Calculated properties

crystal	symmetry	theory	remark	energy of mixing from HfScW2Mo2 and HfScW2V2 in the Imm2 structure [meV/atom]
monoclinic HfScW2VMo	Cm	SCAN	doubtful: it includes the strain energy of another functional's geometry	-19.14